{"compound": "SiO2/Si(001) at 1.5% biaxial tensile strain", "system": "Si atom (bonded to 2 O at 1.62 to 1.66 Å and 2 Si at 2.37 to 2.42 Å; 3.8 Å from the defect's centre; 2.1 Å into the Si from the interface) at a Si vacancy (charge -1; spin moment 1 μB; 2.1 Å into the Si from the interface) in a stack", "method": "PBEsol ΔSCF on HSE06 geometries", "remark": "atoms' shifts narrowly missed their lab check; one small model of the interface; the mean of any spin-split line; atoms move off their sites; the frozen core made Si's shifts 12% too large in test molecules", "Si 2p binding energy shift with respect to the average in the interior of defect-free silicon [eV]": 1.11}